Simulation summary

Crystal	Symmetry	System	Theory	Predicted position of the Eu(II) 5d state below the host CB edge [eV]
ordered Ba0.6Sr0.4F2	R-3m	site: Ba	r²SCAN+U ΔSCF estimate	0.38